formula  space group  case  theory  remark  formation energy from the elements [eV/atom]
PbAlAgS4  C2, no. 5  -  r2SCAN  -  -0.5
ZrGa  Cmcm  -  PBEsol  -  -0.7
BaAlGeF  P4/nmm  -  PBEsol  -  -1.8
In4AlPBi4  Imm2, no. 44  -  r2SCAN  -  -0.1
Cu2ZrSi  P6_3/mmc, no. 194  -  PBEsol  -  -0.4
HfTiRuFe  P4mm  -  r2SCAN  -  -0.5
SrIrFe  Imma  -  SevenNet-0 (machine-learned potential)  -  0.0
Hg2MgS3  Cm, no. 8  Cm ordering  SCAN+rVV10  -  -0.7
CuYBaTe3  Cmcm, no. 63  -  rSCAN  doubtful: it includes the strain energy of another functional's geometry  -1.5
Sn3PtS6Se2  C2/m  -  r²SCAN+rVV10  -  -0.5
Co5NiTe8  F-43m  -  MACE-MPA-0 (machine-learned potential)  -  -0.2
Ga5InAg  P4/mmm, no. 123  -  HSE06  -  0.1